When Zr2HF [P-4m2] is calculated with GGA-PBE, the ΔEf is -1.18 eV atom⁻¹.
When ordered Cu2Sb0.25As0.75 [Amm2] (biaxial ε∥ = +0.5%, (010) plane) is calculated with PET-OMAD-S (machine-learned potential), the strain energy per atom is 0.391 meV per atom and the average in-plane stress (tensile positive) is 0.833 GPa.
When TiRu2Al [P4/mmm] (uniaxially strained by +3% along [001], zero transverse strain) is calculated with PBE+SOC, the near-Fermi-level density of states (DOS, window half-width ≈ 0.2 eV) is 0.619 states/eV per atom and the average band velocity magnitude at EF is 3.780 10⁵ m/s.
We ran r2SCAN+rVV10 on ordered VW0.5Mo0.5S4 [P3m1] and found that its near-Fermi-level density of states (DOS, window half-width ≈ 0.4 eV) is 0.146 states/eV per atom, its DOS spin polarization near EF is -34.90 % and its maximum site-projected spin moment is 0.967 μB.
We ran PET-OMat-S+D3(BJ) (machine-learned potential) on ordered In0.5Ga0.5Se0.5Te0.5 [P-6m2] and found that its V/N is 29.7 Å3/atom.
When PbCdTe2 [I4/mcm] is calculated with GLLB-SC, the effective mass of electrons is 0.24 m_0.
When La2FeScO6 [P4/mmm] is calculated with vdW-DF-C09 (remark: doubtful: it includes the strain energy of another functional's geometry), the ΔEf is -3.29 eV atom⁻¹.
When Zn2AsI [R3m] (biaxially strained by +2% in the (0001) plane, cell otherwise fixed) is calculated with WC, the calculated E_gap is 0.22 eV.